surface reaction Ti(CH3)Cl_ads → Ti(CH3)_ads + Cl_ads on TiN(100), N/Ti termination | RPBE//rev-vdW-DF2 (remark: this method puts whole depositions too far uphill) | reaction energy at infinite separation of the adsorbed species 1.46 eV
F-terminated bixbyite In2O3(111) (3.4 F nm⁻²), ligand transfer F* + Si(CH3)3(NMe2) → NMe2* + SiF(CH3)3, which hands NMe2 to a top In atom (originally bonded to 3 O and 3 F), surface area of 1.78 nm² per cell | rev-vdW-DF2//r2SCAN+rVV10 (remark: not checked against measurements; the product has a lower form) | E_rxn, isolated reactants to isolated products 0.17 eV
surface decomposition of SiBrCl2* to SiCl2* + Br* on the Si termination of tetragonal-phase WSi2(112) | r2SCAN+rVV10//rev-vdW-DF2 (remark: not checked against measurements) | reaction energy at infinite separation of the adsorbed species -0.51 eV
Al0.25Ga0.75N(0001) surface with spectator H adatoms away from the reaction site, reaction Mg(C5H5)2(g) + NH2* → NH(MgC5H5)* + C5H6(g) (exchange with a surface group; the two bonds swap partners) at a surface Ga atom, H-covered to 0.75 monolayer, next to an H-covered Ga, 1.04 nm² periodic surface cell | ωB97M-V//r2SCAN+rVV10 (remark: not checked against measurements; one random arrangement of the alloy; the surface rearranged as it relaxed) | energy of reaction between isolated reactants and isolated products 0.13 eV | energy of the adsorbed products relative to the separated reactants, before desorption -0.47 eV | product desorption energy 0.61 eV
fluorinated α-Al2O3(0001), θ(F) = 15.3 nm⁻², ligand transfer F* + TiCl4 → Cl* + TiFCl3, which hands Cl to a top Al atom (originally bonded to 3 O and 3 F), surface area of 1.37 nm² per cell | RPBE//r2SCAN+rVV10 (remark: not checked against measurements; a surface atom is also pulled from its site) | ΔE from separated reactants to adsorbed products, prior to desorption 2.23 eV
SiO* ⟶ O* + Si* dissociation on the Si-terminated (10-12) facet of TaSi2 | RPBE//rev-vdW-DF2 (remark: not checked against measurements; the surface itself rearranges) | reaction energy at infinite separation of the adsorbed species -0.47 eV
elementary step *BH → *B + *H on Rh(211) | RPBE//rev-vdW-DF2 (remark: not checked against measurements) | reaction energy at infinite separation of the adsorbed species -0.27 eV
surface reaction SiCl3I_ads → SiCl3_ads + I_ads on NiSi(111), Ni/Si termination | optB88-vdW//rev-vdW-DF2 (remark: not checked against measurements) | reaction energy at infinite separation of the adsorbed species -1.65 eV
amorphous HfO2 with 6.7 OH per nm², reaction O-[C5H13O2Si]* + Hf(OtBu)4 → O-Hf(OtBu)3* + [C5H13O2Si]OtBu* (Hf(OtBu)4 = tetrakis(tert-butoxo)hafnium) at a full inhibitor layer of trimethoxy(propyl)silane (bound by Si(nPr)(OMe)3 + H* → SiC5H13O2* + CH4O; 2.5 per nm²), 1.19 nm² cell | r2SCAN+rVV10 (remark: not checked against measurements; one patch of a glass that a learned potential made; other bonds change too) | energy of the adsorbed products relative to the separated reactants 1.07 eV
reaction TiCpCl* → TiCl* + (Cp)* on Al-terminated γ-TiAl(110) | rev-vdW-DF2 (remark: this method puts whole depositions too far uphill) | reaction energy at infinite separation of the adsorbed species 1.46 eV
the reaction NH3* + O* → NH2* + OH* on Al/Ir-terminated IrAl(110) | rev-vdW-DF2 (remark: not checked against measurements) | reaction energy at infinite separation of the adsorbed species 0.19 eV
amorphous Si3N4 with 4.3 NH2 and 4.3 NH per nm², reaction N-H* + SiMe3(OMe) → N-SiMe3* + MeOH (SiMe3(OMe) = methoxytrimethylsilane), 1.16 nm² cell | rev-vdW-DF2//r2SCAN+rVV10 (remark: not checked against measurements; its edge-sharing tetrahedra may be unusually reactive; one patch of a glass that a learned potential made; the slab has a lower form) | energy of the adsorbed products relative to the separated reactants -0.13 eV | ΔE, separated reactants → separated products 0.22 eV | by-product desorption energy 0.36 eV
bare wurtzite ZnO(10-10), etch step *OH + *OH → *O + H2O(g) (H2O forming from OH and a neighbouring OH; once the site has reacted with 2 HCl), 1.34 nm² cell | rev-vdW-DF2//r2SCAN+rVV10 (remark: not checked against measurements; other bonds change too; the initial surface may have a lower form) | reaction energy with products at infinite separation, best site found 1.81 eV
α-cristobalite SiO2(101) with 4.9 single silanols per nm², reaction O-Mo(NMe2)3* → O-Mo(NMe2)(NMeCH2)* + HNMe2 (hydrogen transfer between ligands; following O-H* + Mo(NMe2)4 → O-Mo(NMe2)3* + HNMe2; the grafted Mo is bonded to one O of the surface), 1.63 nm² cell | ωB97M-V//r2SCAN+rVV10 with a CCSD(T) cluster correction (remark: not checked against measurements) | reaction energy to the adsorbed products, before desorption 0.32 eV
splitting of CCHOH* into co-products CHC* and OH* on the (0001) face of ruthenium | rev-vdW-DF2 (remark: not checked against measurements) | reaction energy at infinite separation of the adsorbed species -0.53 eV
bare W(110), reaction nPrCOOH → C4H7O* + O* + H* (in which further bonds part too; nPrCOOH = butanoic acid), 1.13 nm² cell | r2SCAN+rVV10 (remark: not checked against measurements; other bonds change too) | energy of the adsorbed products relative to the separated reactants, with surface annealing -5.19 eV
the reaction TiHF3* + H* → TiF3* + H2* on Al-terminated Al3Ti(110) | optB88-vdW//rev-vdW-DF2 (remark: this method puts whole depositions too far uphill) | reaction energy at infinite separation of the adsorbed species 0.75 eV
the reaction SiFI* → SiI* + F* on Ru/Si-terminated CsCl-type RuSi(110) | optB88-vdW//rev-vdW-DF2 (remark: not checked against measurements) | reaction energy at infinite separation of the adsorbed species 0.56 eV
otherwise clean Si(001)-2×1 under −3.0% in-plane strain, reaction SiH2Cl* → SiH2* + Cl* (decomposition of an adsorbed fragment; the group's Cl moves to a surface Si atom that is three or more bonds from its site, and its Si atom bonds to a surface Si atom that is two bonds from its site) at the two atoms of one dimer (Si-SiH2Cl and Si-Cl), A = 2.22 nm² per surface cell | HSE06-D3(BJ)//r2SCAN+rVV10 (remark: not checked against measurements; a state with two lone dangling bonds may have a lower, spin-polarized form) | energy of the products relative to the reactants -0.52 eV
H loss from adsorbed Mo(NH)(PF3) to give MoN(PF3)* and H* on β-Mo2N(001) with Mo/N termination | optB88-vdW//rev-vdW-DF2 (remark: this method puts whole depositions too far uphill) | reaction energy at infinite separation of the adsorbed species 0.30 eV
the reaction SiClCH3* → CH3* + SiCl* on Mo(110) | r2SCAN+rVV10//rev-vdW-DF2 (remark: not checked against measurements) | reaction energy at infinite separation of the adsorbed species -0.91 eV
the reaction AlCl* + H* → Al* + HCl* on Al/Co-terminated CoAl(110) | optB88-vdW//rev-vdW-DF2 (remark: this method puts whole depositions too far uphill) | reaction energy at infinite separation of the adsorbed species 2.51 eV
CCCC* -> CCC* + C* at the Si-terminated tetragonal MoSi2 (112) surface | optB88-vdW//rev-vdW-DF2 (remark: not checked against measurements; the surface itself rearranges) | reaction energy at infinite separation of the adsorbed species 0.28 eV
Co native oxide surface model: wurtzite CoO(0001), 5.7 OH/nm², all bridging, reaction Ru(dmbd)(CO)3 → Ru(dmbd)(CO)2* + CO (Ru(dmbd)(CO)3 = tricarbonyl(2,3-dimethylbutadiene)ruthenium), A = 1.40 nm² per cell | rev-vdW-DF2//r2SCAN+rVV10 (remark: not checked against measurements; this method nearly closes the oxide's gap) | energy of the adsorbed products relative to the separated reactants -0.22 eV | ΔE, separated reactants → separated products 0.17 eV | by-product desorption energy 0.39 eV
reaction cyclo[CH(SiI3)CHCHCHCH]* → cyclo[CH(SiI2)CHCHCHCH]* + I* on Si-terminated NiSi2(111) | r2SCAN+rVV10//rev-vdW-DF2 (remark: not checked against measurements) | reaction energy at infinite separation of the adsorbed species -1.13 eV
clean Cu(111), reaction EtOH → OEt* + H* (by O-H scission; EtOH = ethanol), A = 0.88 nm² per cell | optB88-vdW//r2SCAN+rVV10 (remark: not checked against measurements) | energy of the adsorbed products relative to the separated reactants, with surface annealing -0.50 eV
dissociation step *CH3C(CH)NC → *CH3CCH + *CN on the (100) facet of CoSi terminated by both Co and Si | r2SCAN+rVV10//rev-vdW-DF2 (remark: not checked against measurements; the slab's lower magnetic state isn't used) | reaction energy at infinite separation of the adsorbed species 0.37 eV
porous organosilicate glass (SiCOH) with two methyl groups to three Si (modelled as Si27C18O45H54), reaction Si-O + H2 → Si-H + H-O of one molecule with one Si-O bond, at one 1.62 Å bond picked as typical, with the attacked Si bonded to 3 O and 1 C, and the leaving O to 2 Si at an angle of 139° to the bond | r2SCAN+rVV10 (remark: this method missed its lab check on reaction energies; the glass is a bond-switching model) | overall reaction energy from the free gas molecule and guest-free glass to the product (negative if downhill) 1.29 eV
reaction Ni(EtCp)2* → Ni(EtCp)* + (EtCp)* on Al/Ni-terminated NiAl(110) | r2SCAN+rVV10//rev-vdW-DF2 (remark: this method puts whole depositions too far uphill) | reaction energy at infinite separation of the adsorbed species -1.71 eV
CH2CHC* + O* → CH2CC* + OH* step on the (211) surface of Ir | r2SCAN+rVV10//rev-vdW-DF2 (remark: not checked against measurements) | reaction energy at infinite separation of the adsorbed species -0.18 eV
reaction C2* → 2 C* on Al-terminated θ-CuAl2(001) | rev-vdW-DF2 (remark: not checked against measurements) | reaction energy at infinite separation of the adsorbed species 0.25 eV
otherwise H-covered Si(001)-2×1, with one Sn atom as the first atom's partner in its dimer, reaction Cl* + H* → HCl(g) (recombinative desorption) at neighbouring atoms of two dimers in one row (Si-Cl and Si-H), 2.36 nm² cell | RPBE//r2SCAN+rVV10 (remark: not checked against measurements) | ΔE_rxn (separated products) 2.73 eV